With r²SCAN, we obtain for the v_P (q = 0) defect (site 2 of 2) in KNaMg2P2 (P4mm) (simulation box of 24 atoms) (remark: doubtful) a M_tot per cell of 0.926 μ_B. With HISS, we obtain for a neutral Ga-on-As antisite (next to 1 Al and 3 Ga) in Ga2Al4As3Sb3 (P3m1) (48-atom cell) (remark: doubtful) a M_tot per cell of 2 μ_B. Calculations on the Si_Al defect in Rb2LiAlF6 (P-3m1) (1/6 substitution) with r2SCAN+D3(BJ) (remark: doubtful) yield a M_tot per cell of 0.155 μ_B and a largest local magnetic moment (spin contribution) of 0.004 μ_B. With optB88-vdW, we obtain for the Cd_Au defect in Ba3Au2Zn2As4 (P-3m1) (1/6 substitution) (remark: doubtful) a M_tot per cell of 0.163 μ_B and a largest local magnetic moment (spin contribution) of 0.006 μ_B. Calculations on the F_O defect (site 2 of 6) in LaTiNbO6 (C2) (1/24 substitution) with r²SCAN yield a M_tot per cell of 1 μ_B and a largest local magnetic moment (spin contribution) of 0.366 μ_B. Calculations on O substituting for F in Hg3S2F2 (I213) (12.5% O) with HSE yield a M_tot per cell of 1 μ_B and a largest local magnetic moment (spin contribution) of 0.661 μ_B. Calculations on the v_Bi (q = 0) defect (site 3 of 3) in Sc2Bi3SbTe9 (P1) (simulation box of 30 atoms) with r2SCAN+D3(BJ) (remark: doubtful: the moment doesn't fit the electron count, so bands are partly filled on this k-mesh) yield a M_tot per cell of 0.835 μ_B and a largest local magnetic moment (spin contribution) of 0.208 μ_B. With MN15-L, we obtain for Sn substituting for Mg in Mg2C (Fm-3m) (1 in 32) (remark: doubtful) a M_tot per cell of 2 μ_B. Calculations on the v_N (q = 0) defect (site 6 of 6) in ScAl2N3 (P3m1) (simulation box of 48 atoms) with GGA-PBEsol (remark: doubtful: the moment doesn't fit the electron count, so bands are partly filled on this k-mesh) yield a M_tot per cell of 0.603 μ_B and a largest local magnetic moment (spin contribution) of 0.026 μ_B. With mBEEF, we obtain for the Re_W defect in tetragonal BaWO4 (1/4 substitution) a M_tot per cell of 1 μ_B and a largest local magnetic moment (spin contribution) of 0.646 μ_B. With r2SCAN+D3(BJ)-ATM, we obtain for the v_Cs (q = 0) defect (6-fold site) in Cs3AgF4 (Immm) (simulation box of 32 atoms) a M_tot per cell of 1 μ_B and a largest local magnetic moment (spin contribution) of 0.195 μ_B. With B1WC, we obtain for the Bi_Se defect (site 3 of 6) in In5Ga3Te2Se6 (P1) (1/12 substitution) (remark: doubtful) a M_tot per cell of 0.500 μ_B and a largest local magnetic moment (spin contribution) of 0.140 μ_B. Calculations on the Si_P defect in Sr3Ca3As4P2 (P-62m) (1/6 substitution) with r2SCAN+D3(BJ)-ATM (remark: doubtful) yield a M_tot per cell of 0.500 μ_B and a largest local magnetic moment (spin contribution) of 0.100 μ_B. With GGA-PBEsol, we obtain for the Nd_La defect in rhombohedral perovskite LaGaO3 (x_Nd = 25%) a M_tot per cell of 3 μ_B and a largest local magnetic moment (spin contribution) of 2.894 μ_B. With GGA-PBEsol, we obtain for the Ir_As defect in BaNi2As2O8 (R-3) (1/8 substitution) a M_tot per cell of 16 μ_B and a largest local magnetic moment (spin contribution) of 1.568 μ_B. Calculations on a neutral Sb vacancy (site 1 of 7) in InAl6Sb7 (R3m) (42-atom cell) with r²SCAN (remark: doubtful) yield a M_tot per cell of 0.333 μ_B and a largest local magnetic moment (spin contribution) of 0.054 μ_B.